{"compound": "K2NaInSb2(110) surface", "space_group": "Cmce", "system": "top layer K, then Sb and In", "method": "r2SCAN+rVV10", "surface energy per unit area [J/m²]": 0.49}
{"compound": "Rb3NpO4(OH)2·H2O(011) surface", "space_group": "P21/c", "system": "top layer RbO, then half a plane of H and H", "method": "r2SCAN meta-GGA", "surface energy per unit area [J/m²]": 0.24}
{"compound": "Aurivillius-phase strontium bismuth niobium oxide(100) surface", "space_group": "Cmc21", "system": "top layer half a plane of O, then Bi", "method": "r2SCAN meta-GGA", "surface energy per unit area [J/m²]": 0.94}
{"compound": "Zr3N4 (trizirconium tetranitride)", "space_group": "Pnma", "system": "(101) surface, top layer ZrN, then N", "method": "r2SCAN meta-GGA", "surface energy per unit area [J/m²]": 2.22}
{"compound": "MgIn2Se2S2", "space_group": "R-3m", "system": "(0001) surface, ending in Se over In", "method": "r2SCAN+rVV10", "surface energy per unit area [J/m²]": 0.13}
{"compound": "BaP2O6", "space_group": "P212121", "system": "(001) surface, ending in O over O and P", "method": "r2SCAN meta-GGA", "surface energy per unit area [J/m²]": 0.36}
{"compound": "TbPt2Si(010) surface", "space_group": "Pnma", "system": "top layer Pt, then TbSi", "method": "r2SCAN meta-GGA", "surface energy per unit area [J/m²]": 1.85}
{"compound": "Ti4CN3(121) surface", "space_group": "P2/c", "system": "top layer Ti4CN3, then Ti4CN3", "method": "r2SCAN meta-GGA", "surface energy per unit area [J/m²]": 1.61}
{"compound": "Zr5Mo(20-1) surface", "space_group": "C2/m", "system": "top layer half a plane of Zr, then Zr and Zr", "method": "r2SCAN meta-GGA", "surface energy per unit area [J/m²]": 1.76}
{"compound": "D022 TaGa3(101) surface", "system": "top layer half a plane of Ga, then Ga and Ta", "method": "r2SCAN meta-GGA", "surface energy per unit area [J/m²]": 1.35}
{"compound": "ordered Ba0.5Ca0.5AgSb(10-12) surface", "space_group": "P-3m1", "system": "top layer Sb, then Ag", "method": "r2SCAN+rVV10", "surface energy per unit area [J/m²]": 0.77}
{"compound": "Ti2ZnN MAX phase(10-11) surface", "system": "top layer half a plane of N, then Zn", "method": "r2SCAN meta-GGA", "surface energy per unit area [J/m²]": 1.94}